DFT results

crystal, space group, case, method, remark, result
bond-switching model of amorphous SiO2 at normal density, -, "reaction Si-O + HBr → Si-Br + H-O of one molecule with one Si-O bond, for one 1.62 Å Si–O bond chosen for its low-energy transition state, attacked Si coordinated by 4 O, leaving O by 2 Si, Si–O–Si angle 122°", r2SCAN+rVV10, this method missed its lab check on reaction energies; the glass is a bond-switching model; the attacked bond doesn't fully break, "ΔG of reaction at 25 °C, 1 bar per gas 0.95 eV; ΔG of reaction at 400 °C, 1 bar per gas 1.55 eV; ΔG of reaction at 900 °C, 1 bar per gas 2.32 eV"
single rhodium atom substituted into the molybdenum lattice 0.7 Å beneath the (111) face, -, -, r2SCAN+rVV10 on rescaled rev-vdW-DF2 geometries, the same calculation in rev-vdW-DF2 missed its lab check on pure metals, Rh_Mo defect formation energy with chemical potentials from solid Rh and solid Mo -0.14 eV; energy of segregation from the corresponding site 5.2 Å deep to this site (negative if favorable) -0.85 eV
rutile TiO2, P42/mnm, "Co on Ti's site, net spin 1 μB at charge 0 and 2 μB at charge -1, in a metastable form at charge -1", DD-r2SCAN + one-dimensional multiphonon theory with HSE06 coupling, "the same atoms are lower as another defect; a lower electronic state was found; depends on the cell's size; from an extrapolated curve; such values missed their lab check badly, and real capture can be far faster", electron capture cross section by direct multiphonon emission at 300 K for the defect in charge state 0 2.2e-21 cm²
interstitial B at the (211) twin boundary in C11b MoSi2, -, one solute atom per 0.85 nm², DFT (r2SCAN), not checked against measurements, "solute-induced change in the work of separation per solute atom in the Rice-Wang model, solute staying where cleavage leaves it (negative = embrittling) -0.02 eV; Δ(2γ_int), solute left at its as-cleaved site 0.00 J/m^2; free surface segregation energy of an interstitial solute relative to bulk MoSi2, solute left in place on cleaving (< 0 when bound) -1.23 eV"